Simulation summary

Cd4ZnSe4Te (R3m)
functional: Stillinger-Weber (force field)
bulk modulus K: 53 GPa